Relaxed structures from a DFT study of Ge on Al's site next to Hf on Al's site in AlN (P63mc)

They can include metastable forms, forms that only their symmetry keeps from distorting, and reference structures, such as a clean host or a free molecule. Many lattices were held, and may come from another functional. Learned potentials proposed many of the starting structures, and made any amorphous part.

A supercell with the defect (78 Al, 1 Ge, 1 Hf and 80 N atoms, charge +1, net moment 1 μB), relaxed in HSE06:
160
Lattice="-12.4285 0 0 6.2142 -5.3817 9.9579 -1.5536 13.4542 0" pbc="T T T"
Al -3.091 1.8 0.003
Al -10.893 4.525 0.003
Al -7.741 4.533 0
Al -6.21 7.198 0.001
Al -3.108 7.181 0.003
Al -7.788 9.864 0.012
Al -4.666 9.872 0.006
Al -1.565 9.857 0.003
Al -12.432 12.525 0.007
Al -6.226 12.57 0.006
Ge -9.446 12.616 0.051
N -10.872 -0.906 1.906
N -4.659 -0.898 1.904
N -1.555 -0.896 1.898
N -6.217 1.785 1.885
N -3.104 1.794 1.901
N 0.009 1.788 1.894
N -10.874 4.487 1.901
N -7.766 4.487 1.896
N -4.66 4.479 1.895
N -1.549 4.48 1.896
N -9.324 7.173 1.898
N -6.213 7.177 1.902
N -3.106 7.174 1.906
N 0 7.172 1.896
N -10.873 9.866 1.892
N -7.766 9.858 1.908
N -4.661 9.867 1.909
N -1.555 9.861 1.906
N -7.744 -0.924 1.962
N -9.313 1.803 1.989
Al -10.893 0.878 2.528
Al -7.742 0.893 2.549
Al -4.652 0.897 2.494
Al -1.553 0.897 2.491
Al -9.321 3.626 2.524
Al -6.214 3.589 2.486
Al -3.102 3.588 2.487
Al 0.002 3.588 2.492
Al -10.878 6.284 2.494
Al -7.769 6.284 2.487
Al -4.661 6.274 2.479
Al -1.55 6.274 2.483
Al -9.323 8.963 2.491
Al -6.208 8.965 2.494
Al -3.109 8.968 2.493
Al 0.001 8.962 2.482
Al -10.891 11.64 2.521
Al -7.731 11.634 2.515
Al -4.655 11.66 2.493
Al -1.56 11.657 2.483
N -9.319 -1.795 4.403
N -6.208 -1.795 4.4
N -3.105 -1.792 4.401
N 0.006 -1.783 4.377
N -7.76 0.892 4.418
N -4.66 0.901 4.389
N -1.549 0.902 4.387
N 1.551 0.897 4.409
N -9.323 3.597 4.409
N -6.221 3.581 4.382
N -3.102 3.586 4.385
N 0.001 3.588 4.392
N -7.775 6.275 4.383
N -4.665 6.268 4.377
N -1.549 6.274 4.381
N 1.55 6.279 4.394
N -9.323 8.965 4.385
N -6.211 8.97 4.403
N -3.107 8.973 4.404
N 0.011 8.964 4.377
Al -3.108 7.159 4.943
Al -1.531 9.878 4.941
Al -7.763 -0.905 4.997
Al -4.66 -0.89 4.979
Al -1.544 -0.89 4.97
Al 1.554 -0.897 4.992
Al -9.322 1.799 4.989
Al -6.208 1.796 4.993
Al -3.103 1.795 4.977
Al -0.002 1.8 4.989
Al -7.766 4.486 4.986
Al -4.662 4.47 4.961
Al -1.553 4.485 4.979
Al 1.548 4.489 4.991
Al -9.324 7.171 4.98
Al -6.22 7.161 4.955
Al -0.004 7.174 4.979
Al -7.777 9.865 4.969
Al -4.662 9.87 4.983
Al 1.556 9.86 4.98
N 0.043 -3.564 6.825
N -3.116 7.159 6.838
N -6.232 -3.582 6.859
N -3.104 -3.59 6.93
N 3.113 -3.585 6.874
N -7.766 -0.897 6.888
N -4.667 -0.889 6.874
N -1.54 -0.888 6.869
N 1.561 -0.888 6.885
N -6.216 1.793 6.884
N -3.105 1.79 6.877
N 0.002 1.804 6.885
N 3.107 1.798 6.884
N -7.77 4.481 6.882
N -4.664 4.462 6.856
N -1.559 4.491 6.886
N 1.549 4.488 6.887
N -9.326 7.172 6.883
N -6.223 7.153 6.85
N -0.015 7.175 6.888
Al -3.038 8.96 7.329
Al -3.103 -1.75 7.433
Al -4.668 6.253 7.402
Al -6.261 8.942 7.392
Al -6.214 -1.793 7.464
Al 0.011 -1.786 7.455
Al 3.11 -1.793 7.469
Al -7.771 0.899 7.471
Al -4.662 0.905 7.469
Al -1.548 0.908 7.467
Al 1.555 0.906 7.472
Al -6.22 3.584 7.467
Al -3.109 3.583 7.462
Al -0.004 3.597 7.474
Al 3.102 3.59 7.472
Al -7.776 6.269 7.471
Al -1.575 6.284 7.465
Al 1.545 6.279 7.472
Al 0.015 8.974 7.457
Al 3.1 8.967 7.464
N -1.316 -4.497 9.203
N -4.799 -4.551 9.285
N -3.102 -1.684 9.339
N -4.681 6.203 9.306
N 1.602 -4.485 9.36
N 4.643 -4.491 9.363
N -6.209 -1.794 9.368
N 0.009 -1.777 9.362
N 3.11 -1.791 9.37
N -4.671 0.918 9.366
N -1.542 0.924 9.366
N 1.552 0.911 9.373
N 4.655 0.897 9.371
N -6.229 3.581 9.368
N -3.108 3.58 9.365
N -0.013 3.614 9.375
N 3.096 3.59 9.374
N -7.777 6.262 9.374
N -1.633 6.311 9.401
N 1.53 6.28 9.373
Hf -3.073 -3.686 9.889
Al 0.112 -3.555 9.948
Al -6.269 -3.586 9.953
Al 1.566 -0.879 9.954
Al 4.66 -0.892 9.956
Al -6.226 1.794 9.956
Al -3.107 1.792 9.956
Al -4.668 4.432 9.954
Al 3.097 7.171 9.954
